| Crystal | Symmetry | Theory | Result |
|---|---|---|---|
| calcium dihydrogen phosphate | P-1 | r²SCAN | effective hole mass 5° away from the [111] direction 3.2 m_0; hole effective mass at 12° from the a axis 17 m_0 |
| MgZrMoO6 | P42nm | r²SCAN | mh (∥ ab) 1.9 m_0; hole effective mass along [001] 2.5 m_0 |
| AgCuScF6 | C2/c | r²SCAN | effective hole mass 12° away from the [10−1] direction 8.6 m_0; hole effective mass along the b axis 26 m_0; effective hole mass 20° away from the [101] direction 29 m_0 |
| Cs2Cd3SiAs4 | C222 | r²SCAN+rVV10 | mh* along a 0.30 m_0; hole effective mass along [001] 0.34 m_0; hole effective mass along the b axis 34 m_0 |
| MnGaO3 | Cmcm | r²SCAN+U | hole effective mass along the b axis 2.9 m_0; mh* along a 2.9 m_0; hole effective mass along [001] 26 m_0 |
| C6H9BBr3P | P21/c | r²SCAN+rVV10 | hole effective mass at 4° from the a axis 5.9 m_0; hole effective mass along the b axis 6.5 m_0; mh at 4° to the (001) plane normal 11 m_0 |
| C7H9NO2S | P1 | r²SCAN+rVV10 | hole effective mass at 19 degrees from the crystallographic c direction 3.5 m_0; hole effective mass at 22° from the normal to the bc plane 7.0 m_0; hole effective mass at 8° from the normal to the ac plane 31 m_0 |
| CaLaAgTeSe2 | Cmcm | r²SCAN+rVV10 | mh* along a 0.26 m_0; hole effective mass along [001] 1.6 m_0; hole effective mass along the b axis 6.6 m_0 |
| Tl5MnCl8 | Cmmm | r²SCAN+U+rVV10 | mh* along a 0.52 m_0; hole effective mass along [001] 0.60 m_0; hole effective mass along the b axis 6.3 m_0 |
| C32H24N2O2 | P-1 | r²SCAN+rVV10 | hole effective mass along [011] 1.3 m_0; hole effective mass at 2° from the normal to the bc plane 3.0 m_0 |
| K3Bi2ScSe6 | C2/m | r²SCAN+rVV10 | hole effective mass along the b axis 0.44 m_0; mh* along a 0.51 m_0 |
| Na2CuRhF8 | P-1 | r²SCAN | hole effective mass along [001] 17 m_0 |